AlH3* + RhCl3* → AlH3Cl* + RhCl2* on Rh(111) by harmonic transition-state theory on rev-vdW-DF2 (remark: this method missed its lab check on barriers; the barrier may be far too high, as the path may not begin at the reactant's lowest pose) → log10 of the forward rate coefficient in s⁻¹ per surface site at 200 °C, for unit coverages of the reactants 7.3, log10 of the forward rate coefficient in s⁻¹ per surface site at 300 °C, for unit coverages of the reactants 8.0, log10 of the forward rate coefficient in s⁻¹ per surface site at 400 °C, for unit coverages of the reactants 8.6, base-10 logarithm of the per-site reverse rate constant in s⁻¹ at 300 °C and unit coverages 0.2
the reaction Ru(cyclo[C(CHCH3)CHCHCHCH])(EtCp)* → Ru(EtCp)* + cyclo[C(CHCH3)CHCHCHCH]* on Ru/Si-terminated CsCl-type RuSi(110) by harmonic transition-state theory on RPBE//rev-vdW-DF2 → log10 kf(200 °C) in s⁻¹ 12.3, log10 kf(300 °C) in s⁻¹ 12.5, log10 kf(400 °C) in s⁻¹ 12.6, base-10 logarithm of the per-site reverse rate constant in s⁻¹ at 300 °C and unit coverages 0.8